Simulation summary

Compound & Symmetry & Case & Functional & Result \\
\hline
NbW2(100) slab & Cmmm & 9.6 Å thin film & r2SCAN & mean NN distance 2.632 Å; distance between the top and bottom atomic planes of the slab 8.025 Å; minimum distance between any two atoms 2.445 Å \\
PdSe & - & (11-20)-oriented film, thickness of about 11 Å, with substitution of the outermost Se by Te & PBEsol & mean NN distance 2.518 Å; thickness excluding van der Waals radii 9.461 Å; dNN between a substituted site and the rest of the film 2.644 Å \\
tetragonal BiOCl & P4/nmm & 2D form, 2 monolayers & r2SCAN+D3(BJ) & mean NN distance 2.561 Å; thickness excluding van der Waals radii 12.75 Å; average spacing between neighboring layers 7.464 Å \\
Ca3N2(10-11) slab & P-3m1 & 17.8 Å thin film & HSE06 & mean NN distance 2.381 Å; distance between the top and bottom atomic planes of the slab 16.97 Å; minimum distance between any two atoms 2.283 Å \\
ZrNi2In5(100) slab & I4/mmm & 8.6 Å thin film & r2SCAN & mean NN distance 2.702 Å; distance between the top and bottom atomic planes of the slab 7.088 Å; minimum distance between any two atoms 2.495 Å \\
CsLuTe2 & R-3m & (11-20) surface, 6.6 Å film & HSE06 & mean NN distance 3.162 Å; distance between the top and bottom atomic planes of the slab 5.677 Å; minimum distance between any two atoms 2.870 Å \\
YSc2Cu & - & (110)-oriented film, thickness ≈ 8 Å, indices referred to the ordered cell, Hf substituted for the outermost Sc & PBEsol & mean NN distance 2.674 Å; thickness excluding van der Waals radii 6.859 Å; dNN between a substituted site and the rest of the film 2.604 Å \\
Au4ZnGe(010) slab & Fddd & 11.3 Å thin film & PBEsol & mean NN distance 2.670 Å; distance between the top and bottom atomic planes of the slab 9.181 Å; minimum distance between any two atoms 2.644 Å \\
ordered WSe0.5Te1.5 & P2/m & 2D form, 2 monolayers & r2SCAN+rVV10 & mean NN distance 2.627 Å; thickness excluding van der Waals radii 10.57 Å; average spacing between neighboring layers 6.929 Å \\
Fe2CoPt3 & Cmmm & (010) surface, 11.4 Å film & r2SCAN & mean NN distance 2.643 Å; distance between the top and bottom atomic planes of the slab 9.582 Å; minimum distance between any two atoms 2.611 Å \\
Hf4GeC2Bi & P-6m2 & (11-20) surface, 8.3 Å film & r2SCAN & mean NN distance 2.368 Å; distance between the top and bottom atomic planes of the slab 7.971 Å; minimum distance between any two atoms 2.127 Å \\
Sc3CF3 & R-3 & sheet, 1 layer & r2SCAN+D3(BJ) & mean NN distance 2.167 Å; thickness excluding van der Waals radii 4.850 Å; lattice parameter a 5.606 Å \\